Simulation summary

r2SCAN+rVV10 with HSE06 band edges gives the GaTe(20-1)/SrZrN2(10-14) heterojunction a valence offset (film less substrate) of -0.929 eV and a conduction offset (film less substrate) of -0.426 eV.
r2SCAN+rVV10 with HSE06 band edges gives the TeO3(01-12)/trigonal SiO2(10-10) heterojunction a valence offset (film less substrate) of 0.122 eV and a conduction offset (film less substrate) of -4.60 eV.
r2SCAN+rVV10 with HSE06 band edges predicts that P-421m AgYTe2(001) on P41212 SiO2(001) has a valence offset (film less substrate) of 4.01 eV and a conduction offset (film less substrate) of -2.10 eV.
r2SCAN+rVV10 with HSE06 band edges gives Fm-3m BaF2(110) on P4/nmm PbBrF(001) a valence offset (film less substrate) of -0.804 eV and a conduction offset (film less substrate) of 4.77 eV.
r2SCAN+rVV10 with HSE06 band edges predicts that the ScAlN2(110) [wurtzite (10-10)]/CaO(100) heterojunction, lattice match 2 has a valence offset (film less substrate) of 1.48 eV and a conduction offset (film less substrate) of 0.382 eV.
r2SCAN+rVV10 with HSE06 band edges gives F-43m BN(110) on I41/amd TiO2(101) a valence offset (film less substrate) of 1.80 eV and a conduction offset (film less substrate) of 4.00 eV.
r2SCAN+rVV10 with HSE06 band edges gives the LaInO3(100)/CaZrO3(001) heterojunction a valence offset (film less substrate) of 0.390 eV and a conduction offset (film less substrate) of -0.893 eV.
r2SCAN+rVV10 with HSE06 band edges gives the BaZrO3(110)/Gd2Ti2O7(110) heterojunction (remark: 4f levels left out) a valence offset (film less substrate) of 0.240 eV and a conduction offset (film less substrate) of 0.428 eV.
r2SCAN+rVV10 with HSE06 band edges gives the hexagonal GaN(11-20)/GaP(100) heterojunction a valence offset (film less substrate) of -0.881 eV and a conduction offset (film less substrate) of 0.106 eV.
r2SCAN+rVV10 with HSE06 band edges gives P63/mmc K3P(0001) on P4/mmm K2PtCl4(001) a valence offset (film less substrate) of 2.12 eV and a conduction offset (film less substrate) of -0.0780 eV.
r2SCAN+rVV10 with HSE06 band edges gives the BaAgSb(0001)/KDyS2(0001) heterojunction, lattice match 2 (remark: 4f levels left out) a valence offset (film less substrate) of 2.87 eV and a conduction offset (film less substrate) of 0.0670 eV.
r2SCAN+rVV10 with HSE06 band edges predicts that P-3m1 Ag2BaS2(0001) on C2/c ZrMo2O8(20-1) has a valence offset (film less substrate) of 2.60 eV and a conduction offset (film less substrate) of 0.260 eV.
r2SCAN+rVV10 with HSE06 band edges predicts that the Ca2V2O7(101)/ferroelectric orthorhombic HfO2(100) heterojunction has a valence offset (film less substrate) of 0.610 eV and a conduction offset (film less substrate) of -0.921 eV.
r2SCAN+rVV10 with HSE06 band edges gives the CuScO2(11-22)/CuGaSe2(101) heterojunction a valence offset (film less substrate) of -1.01 eV and a conduction offset (film less substrate) of 1.28 eV.
r2SCAN+rVV10 with HSE06 band edges gives I-4 ZnIn2Te4(100) on Pn-3m Cu2O(110) a valence offset (film less substrate) of 0.562 eV and a conduction offset (film less substrate) of 0.0565 eV.
r2SCAN+rVV10 with HSE06 band edges gives the Hf2N2S(0001)/tetragonal ZrO2(101) heterojunction a valence offset (film less substrate) of 2.18 eV and a conduction offset (film less substrate) of -1.76 eV.
r2SCAN+rVV10 with HSE06 band edges predicts that the ilmenite-type CaSnO3(01-12)/cubic ZrO2(111) heterojunction has a valence offset (film less substrate) of -0.552 eV and a conduction offset (film less substrate) of -0.744 eV.
r2SCAN+rVV10 with HSE06 band edges predicts that the YAlO3(100)/YCrO3(100) heterojunction has a valence offset (film less substrate) of -1.27 eV and a conduction offset (film less substrate) of 1.65 eV.
r2SCAN+rVV10 with HSE06 band edges gives the rhombohedral Al2O3(01-12)/BeSiN2(010) heterojunction a valence offset (film less substrate) of -1.67 eV and a conduction offset (film less substrate) of 0.0234 eV.
r2SCAN+rVV10 with HSE06 band edges predicts that the GaAs(110)/NaInSe2(10-14) heterojunction has a valence offset (film less substrate) of 1.61 eV and a conduction offset (film less substrate) of 1.13 eV.
r2SCAN+rVV10 with HSE06 band edges gives Fm-3m PbTe(100) on Fm-3m NdN(100) (remark: 4f levels left out) a valence offset (film less substrate) of -0.115 eV and a conduction offset (film less substrate) of -0.225 eV.
r2SCAN+rVV10 with HSE06 band edges gives Pm-3m KMgH3(110) on I-42d CuGaSe2(101), fit 2 a valence offset (film less substrate) of -1.75 eV and a conduction offset (film less substrate) of 0.504 eV.
r2SCAN+rVV10 with HSE06 band edges gives the Al2Ge2O7(110)/InP(110) heterojunction a valence offset (film less substrate) of -2.93 eV and a conduction offset (film less substrate) of 1.35 eV.
r2SCAN+rVV10 with HSE06 band edges predicts that the LaNbO4(110)/Ge(111) heterojunction, lattice match 2 has a valence offset (film less substrate) of -3.59 eV and a conduction offset (film less substrate) of 1.00 eV.